{"compound": "a-SiAlYON (22 at.% Si, 16.3 at.% Al, 2 at.% Y, 35.8 at.% O and 23.9 at.% N)", "method": "DFT (r2SCAN)", "remark": "a learned potential made the glass", "energy of formation [eV atom⁻¹]": -2.22}
{"compound": "amorphous silicon dioxide", "method": "DFT (r2SCAN)", "remark": "a learned potential made the glass", "dielectric constant κ (static)": 3.70}
{"compound": "Co-B metallic glass (26 at.% B, balance Co)", "method": "DFT (r2SCAN)", "remark": "a learned potential made the glass", "dens. [g/cc]": 8.209, "⟨CN⟩": 12.1, "avg. bond length [Å]": 2.367, "formation energy E_f [eV atom⁻¹]": 0.00613}
{"compound": "a-ITO (Sn:In = 62:38)", "method": "r2SCAN+rVV10", "remark": "a learned potential made the glass", "dens. [g/cc]": 6.744, "modulus of elasticity [GPa]": 119, "average cation CN": 5.86, "avg. bond length [Å]": 2.104, "formation energy E_f [eV atom⁻¹]": -1.77}
{"compound": "a-Te-Ge-Se-P (30 at.% Ge, 17 at.% Se and 10 at.% P, balance Te)", "method": "r2SCAN with HSE06's shift", "remark": "a learned potential made the glass", "real part of the refractive index at 1550 nm": 4.039}
{"compound": "amorphous La70Ti18Zr12 oxide", "method": "r2SCAN+rVV10", "remark": "a learned potential made the glass", "dens. [g/cc]": 5.870, "modulus of elasticity [GPa]": 89.1, "average cation CN": 6.48, "avg. bond length [Å]": 2.364, "formation energy E_f [eV atom⁻¹]": -3.67}
{"compound": "amorphous Ge18As5Te40S37", "method": "DFT (r2SCAN)", "remark": "a learned potential made the glass", "dielectric constant κ (static)": 15.1}
{"compound": "amorphous Ge32As16Se52", "method": "DFT (r2SCAN)", "remark": "a learned potential made the glass", "dielectric constant κ (static)": 13.1}